r2SCAN meta-GGA gives Al5As2P3 [No. 160] (-0.75% equibiaxial strain in (0001)) a static dielectric constant of 9.7.

r2SCAN meta-GGA gives wurtzite BeTe a lowest optical phonon at the zone centre (negative if imaginary) of 69.94 cm⁻¹, a mean lattice thermal conductivity at 300 K of 61.86 W/(m K), a lattice thermal conductivity across the c axis at 300 K of 62.37 W/(m K), a lattice thermal conductivity along the c axis at 300 K of 60.84 W/(m K) and a mean lattice thermal conductivity at 300 K with a single isotope of each element of 122.7 W/(m K).